Simulation summary

- rhombohedral SnGeTe2 (R-3m, no. 166), biaxially strained by +1.6% in the (0001) plane: LDA energy relative to the unstrained cell 4.016 meV/atom, mean in-plane stress, positive in tension 1.403 GPa
- rhombohedral Cd2In3GaO8 (R-3m, no. 166), +1.6% biaxial (0001) strain at constant perpendicular cell length: PBE (remark: doubtful) energy relative to the unstrained cell 5.371 meV/atom
- orthorhombic In3GaPSb3 (Pmm2, no. 25), biaxially strained by +1.5% in the (001) plane: r2SCAN+D3(BJ)-ATM energy relative to the unstrained cell 3.169 meV/atom, mean in-plane stress, positive in tension 1.083 GPa
- BiSb5Te9, atomically thin sheet, -2% in-plane uniaxial strain perpendicular to the shortest lattice vector: PET-OMat-S+D3(BJ) (machine-learned potential) energy relative to the unstrained cell 1.774 meV/atom, uniaxial stress, positive in tension -0.888 N/m
- ScGe2SbSe5 (P3m1), -3% uniaxial strain along [1-100]: rev-vdW-DF2 energy relative to the unstrained cell 5.454 meV/atom, uniaxial stress, positive in tension -2.372 GPa
- Ru11Mo (Pmm2), +2% uniaxial strain along [100]: CHGNet 0.3.0 (machine-learned potential) energy relative to the unstrained cell 2.708 meV/atom, uniaxial stress, positive in tension 2.743 GPa
- SnSi3O8 (Immm), +1.5% biaxial strain in the (010) plane: MACE-MPA-0 (machine-learned potential) energy relative to the unstrained cell 7.662 meV/atom, mean in-plane stress, positive in tension 8.598 GPa
- trigonal GaAl2AsSb2 (P3m1, no. 156), biaxially strained by -2.25% in the (0001) plane: LDA energy relative to the unstrained cell 11.70 meV/atom, mean in-plane stress, positive in tension -3.311 GPa